First-principles data

Calculations on gaseous Ni(C2H4)(CO)3 (name: tricarbonyl(ethylene)nickel) with binary-encounter-Bethe (BEB) theory on Hartree-Fock orbitals with an ωB97M-V threshold (remark: not checked against measurements; its ionization threshold is unsure) yield a total electron-impact ionization cross section at 10 eV of 0.210 Å² and a total electron-impact ionization cross section at 12 eV of 0.564 Å². Calculations on gaseous WCl5(NCMe) (name: (acetonitrile)pentachlorotungsten) with binary-encounter-Bethe (BEB) theory on G0W0 levels//ωB97X-D3(BJ) (remark: not checked against measurements) yield a total electron-impact ionization cross section at 10 eV of 0.176 Å², a total electron-impact ionization cross section at 12 eV of 1.33 Å², a total electron-impact ionization cross section at 15 eV of 5.28 Å², a total electron-impact ionization cross section at 20 eV of 12.4 Å², a total electron-impact ionization cross section at 30 eV of 21.7 Å² and a total electron-impact ionization cross section at 50 eV of 28.8 Å². With binary-encounter-Bethe (BEB) theory on G0W0 levels//ωB97X-D3(BJ), we obtain for gaseous SiHBr (name: bromosilylene) (remark: not checked against measurements) a total electron-impact ionization cross section at 10 eV of 0.133 Å², a total electron-impact ionization cross section at 12 eV of 0.741 Å², a total electron-impact ionization cross section at 15 eV of 2.33 Å², a total electron-impact ionization cross section at 20 eV of 4.60 Å², a total electron-impact ionization cross section at 30 eV of 7.20 Å² and a total electron-impact ionization cross section at 50 eV of 8.63 Å². With binary-encounter-Bethe (BEB) theory on G0W0 levels//ωB97X-D3(BJ), we obtain for gaseous GeMe3(OSiMe3) (name: trimethyl(trimethylsiloxy)germane) (remark: not checked against measurements) a total electron-impact ionization cross section at 10 eV of 0.0128 Å², a total electron-impact ionization cross section at 12 eV of 0.750 Å², a total electron-impact ionization cross section at 15 eV of 3.38 Å², a total electron-impact ionization cross section at 20 eV of 10.1 Å², a total electron-impact ionization cross section at 30 eV of 19.4 Å² and a total electron-impact ionization cross section at 50 eV of 26.6 Å². Calculations on gaseous WF5(NiPr2) (name: (diisopropylamido)pentafluorotungsten) with binary-encounter-Bethe (BEB) theory on Hartree-Fock orbitals with an ωB97M-V threshold (remark: not checked against measurements) yield a total electron-impact ionization cross section at 10 eV of 0.0245 Å², a total electron-impact ionization cross section at 12 eV of 0.241 Å², a total electron-impact ionization cross section at 15 eV of 0.847 Å², a total electron-impact ionization cross section at 20 eV of 4.34 Å², a total electron-impact ionization cross section at 30 eV of 12.1 Å² and a total electron-impact ionization cross section at 50 eV of 20.0 Å². Calculations on gaseous La(SMe)3 (name: tris(methanethiolato)lanthanum) with binary-encounter-Bethe (BEB) theory on G0W0 levels//ωB97X-D3(BJ) (remark: not checked against measurements) yield a total electron-impact ionization cross section at 10 eV of 1.29 Å², a total electron-impact ionization cross section at 12 eV of 3.93 Å², a total electron-impact ionization cross section at 15 eV of 7.98 Å², a total electron-impact ionization cross section at 20 eV of 14.5 Å², a total electron-impact ionization cross section at 30 eV of 22.7 Å² and a total electron-impact ionization cross section at 50 eV of 28.2 Å². Calculations on gaseous SiMeCl2 (name: dichloro(methyl)silicon) with binary-encounter-Bethe (BEB) theory on G0W0 levels//ωB97X-D3(BJ) (remark: not checked against measurements) yield a total electron-impact ionization cross section at 10 eV of 0.144 Å², a total electron-impact ionization cross section at 12 eV of 0.397 Å², a total electron-impact ionization cross section at 15 eV of 1.91 Å², a total electron-impact ionization cross section at 20 eV of 5.20 Å², a total electron-impact ionization cross section at 30 eV of 9.55 Å² and a total electron-impact ionization cross section at 50 eV of 12.8 Å². With binary-encounter-Bethe (BEB) theory on G0W0 levels//ωB97X-D3(BJ), we obtain for gaseous Se(SH)2 (name: bis(sulfanyl)selenium) (remark: not checked against measurements) a total electron-impact ionization cross section at 10 eV of 0.157 Å², a total electron-impact ionization cross section at 12 eV of 1.27 Å², a total electron-impact ionization cross section at 15 eV of 3.33 Å², a total electron-impact ionization cross section at 20 eV of 6.59 Å², a total electron-impact ionization cross section at 30 eV of 10.6 Å² and a total electron-impact ionization cross section at 50 eV of 13.0 Å². With binary-encounter-Bethe (BEB) theory on G0W0 levels//ωB97X-D3(BJ), we obtain for gaseous BMe3(NCMe) (name: (acetonitrile)trimethylboron) (remark: not checked against measurements) a total electron-impact ionization cross section at 10 eV of 0.111 Å², a total electron-impact ionization cross section at 12 eV of 0.720 Å², a total electron-impact ionization cross section at 15 eV of 2.92 Å², a total electron-impact ionization cross section at 20 eV of 7.24 Å², a total electron-impact ionization cross section at 30 eV of 13.6 Å² and a total electron-impact ionization cross section at 50 eV of 18.5 Å². With binary-encounter-Bethe (BEB) theory on G0W0 levels//ωB97X-D3(BJ), we obtain for gaseous RuBr2(CO)2 (name: dibromodicarbonylruthenium) (remark: not checked against measurements) a total electron-impact ionization cross section at 10 eV of 0.195 Å², a total electron-impact ionization cross section at 12 eV of 1.31 Å², a total electron-impact ionization cross section at 15 eV of 4.04 Å², a total electron-impact ionization cross section at 20 eV of 8.16 Å², a total electron-impact ionization cross section at 30 eV of 14.1 Å² and a total electron-impact ionization cross section at 50 eV of 18.7 Å². Calculations on gaseous ZrCpMe3 (name: (cyclopentadienyl)trimethylzirconium) with binary-encounter-Bethe (BEB) theory on G0W0 levels//ωB97X-D3(BJ) (remark: not checked against measurements) yield a total electron-impact ionization cross section at 10 eV of 0.573 Å², a total electron-impact ionization cross section at 12 eV of 2.20 Å², a total electron-impact ionization cross section at 15 eV of 5.49 Å², a total electron-impact ionization cross section at 20 eV of 11.7 Å², a total electron-impact ionization cross section at 30 eV of 20.2 Å² and a total electron-impact ionization cross section at 50 eV of 26.6 Å². With binary-encounter-Bethe (BEB) theory on G0W0 levels//ωB97X-D3(BJ), we obtain for gaseous PH2(NH2) (name: aminophosphine) (remark: not checked against measurements) a total electron-impact ionization cross section at 10 eV of 0.0146 Å², a total electron-impact ionization cross section at 12 eV of 0.575 Å², a total electron-impact ionization cross section at 15 eV of 1.49 Å², a total electron-impact ionization cross section at 20 eV of 3.16 Å², a total electron-impact ionization cross section at 30 eV of 5.49 Å² and a total electron-impact ionization cross section at 50 eV of 7.17 Å².